DFT results

| formula | system | theory | remark | tail tilt angle θ from the surface normal [°] |
|---|---|---|---|---|
| bare tetragonal SrTiO3(001), TiO2-ended | ordered monolayer of the alcohol C10H5F17O (R-OH → RO* + H*, R = 1H,1H,2H,2H-perfluorodecyl, H* on a surface anion), 1.65 molecules per nm², 1 per cell | rev-vdW-DF2 | this kind of calculation missed its lab check; such tilts were far too large | 69 |
| unmodified platinum (111) | ordered monolayer of the carboxylic acid C7H5F9O2 (R-COOH → RCOO* + ½ H2, R = 1H,1H,2H,2H-perfluorohexyl), 2.5 × 10¹⁴ molecules/cm², 1 per cell | rev-vdW-DF2 | this kind of calculation missed its lab check; such tilts were far too large | 64 |